Calculated properties

Compound, Symmetry, Case, Method, Remark, Result
tungsten monocarbide, No. 187, Co_C center, PBEsol on r2SCAN geometries, not checked against measurements, "Co impurity formation energy, referenced to bulk Co and diamond 5.71 eV"
bare β-Si3N4(10-10), -, "etch step HCl(g) → Cl (on 1 Si) + H (on 1 N) (HCl splitting its H-Cl bond, starting over Si and N), 1.32 nm² cell", r2SCAN+rVV10, not checked against measurements; a barrierless path may exist, E(TS) − E(adsorbed reactants) 0.12 eV; TS energy relative to isolated reactants -0.54 eV
aluminium nitride, -, "B_Al–Vac_Al center, spin-1/2 center with charge -2 and roughly C1 symmetry", PBEsol on HSE06 geometries, -, total spin population on the Al atoms 0.03 electrons; total spin population on the B atoms -0.01 electrons; total spin population on the N atoms 0.98 electrons
interstitial O in amorphous InGaZnO4 of low density (5.53 g/cm³), -, "at a site where it rests at charge 0 as a peroxide ion, with O bonded to Ga at 1.87 Å, Zn at 1.95 Å, and O bonded to Zn at 1.96 Å, Zn at 2.19 Å", HISS, "a learned potential made the glass; not checked against measurements, and a related check on crystals missed; a single hole may be bound too weakly; one site in one model; includes a lasting rearrangement of the glass", E_c − ε(0/-) 1.68 eV; ε(0/-) − E_v 1.88 eV
amorphous In-Ga-O with In:Ga = 2:1, -, "In atom (bonded to 6 O; to 5 O without the defect; 3.72 Å from the defect) at an O vacancy holding one H (charge +1; as H on metal; the missing O was bonded to 1 In and 2 Ga; nearest metals Ga at 2.1 Å, Ga at 2.5 Å, In at 3.1 Å, Ga at 3.2 Å and Ga at 3.6 Å)", LAK on r2SCAN geometries, "such values missed their lab check, which had only other elements; a learned potential made the glass", ¹¹⁵In C_Q -190 MHz
amorphous In-Ga-Zn oxide (In:Ga:Zn = 1:3:6), -, "O atom (neighbours Zn at 1.94 Å (which has 3 O), Zn at 1.97 Å (4 O), Zn at 2.00 Å (4 O), Zn at 2.12 Å (5 O); 3.02 Å from the defect) at an O vacancy (charge +1; the missing O was bonded to 1 In, 1 Ga and 2 Zn; nearest metals Zn at 1.8 Å, Zn at 1.9 Å, Ga at 2.3 Å, In at 2.5 Å and Zn at 2.8 Å)", r2SCAN meta-GGA, not checked against measurements; a learned potential made the glass; this form is never the stable one in HSE06, A_iso(¹⁷O) -47.5 MHz; oxygen-17 principal hyperfine parameter A of smallest magnitude -37.7 MHz; intermediate-magnitude ¹⁷O A-tensor principal component -37.8 MHz; largest-magnitude ¹⁷O A-tensor principal component -66.8 MHz
Mo2 cluster on Co(0001), -, "lowest-energy structure found, unreacted with the surface", RPBE, the same calculation in r2SCAN+rVV10 missed its lab check, cluster binding energy per atom vs. separated adatoms on the surface (positive = bound) 0.50 eV; E_(N−1) + E_1 − E_N (adsorbed clusters and isolated adatom) 1.00 eV; E/atom above the bulk metal 1.74 eV; binding energy per atom relative to free atoms (positive = bound) 3.91 eV
"initially bare Si(111), with adatoms and rest atoms (2×2), after adsorbing 7.8 H per nm²", -, 1.53 nm² cell, r2SCAN+rVV10, "a rebuilt layer, which a real surface needn't reach; from a provisional projection", mean H-Si ICOHP for added H bonded to 1 Si -6.06 eV; ICOBI_avg (H–Si) for added H with 1 H–Si bonds 0.94
"thermal ALD of TaSi2 on Si-terminated TaSi2(10-12) from TaI5, then SiCl4, then H2", -, "doses: 10 Pa for 2 s then 100 Pa for 10 s then 100 Pa for 10 s, with 5 s purges", a mean-field microkinetic model on rev-vdW-DF2 (worse than guessing on published processes), "this model missed its lab check; growth from the precursor alone may be false; no growth of TaSi2; that may be false, as this functional puts deposition too far uphill", net growth per cycle (GPC) of Si at 100 °C 0.00 atoms/nm²; net growth per cycle (GPC) of Ta at 100 °C 0.00 atoms/nm²
gas-phase dissociative electron attachment e⁻ + Ru(chd)(CO) → Ru(CO)⁻ + chd, -, "chd: 1,3-cyclohexadiene", ωB97M-V//ωB97X-D3(BJ), not checked against measurements, thermodynamic energy threshold E_thr at 0 K 1.55 eV
Cu(hfac)2 adsorbed on Al-terminated θ-CuAl2(001) precovered with 0.5 hfac per nm², -, "1.83 nm² cell, hfac: hexafluoroacetylacetonate", rev-vdW-DF2, an adsorbed state may be short-lived; it may split as it lands, net QTAIM charge on the adsorbate -4.97 e; work-function difference between the surface with and without the adsorbate 0.12 eV; highest harmonic vibrational frequency of the adsorbate 3099 cm-1
wet-etch step in which aqueous HF cleaves the Si-H bond on silicon (modeled as the cluster SiH2(SiH3)-H), -, "3 additional explicit water molecules, 1 M etchant, direct pathway without adduct formation", DLPNO-CCSD(T)/CBS//B3LYP-D4 plus ωB97M-V/SMD solvation, this method missed its lab check; the change with temperature is unreliable, "log₁₀(k_TST/s⁻¹) per bond (80 °C, [etchant] = 1 M) -3.6"
amorphous In-Ga-Zn oxide (In:Ga:Zn = 3:1:2), -, "Ga atom (bonded to 4 O at 1.82 to 1.88 Å), defect-free, quenched sample 5", r2SCAN meta-GGA, such values missed their lab check; a learned potential made the glass, nuclear quadrupole coupling constant C_Q of ⁷¹Ga 22.9 MHz; quadrupolar asymmetry parameter η_Q 0.08
the gas-phase reaction NCCHO → NCCO + H, -, -, optB88-vdW//PBE0-D3(BJ), not checked against measurements, enthalpy change for the reaction at 298 K 359.8 kJ mol⁻¹
gas-phase reaction GaF2(OH) → GaF(OH) + F, -, -, ωB97M(2)//PBE0-D3(BJ), not checked against measurements, BDE_298 508.3 kJ mol⁻¹
the gas-phase dissociative electron attachment e⁻ + Pb(OH) → Pb⁻ + OH, -, -, CCSD(T)//ωB97X-D3(BJ), not checked against measurements, thermodynamic energy threshold E_thr at 0 K 2.32 eV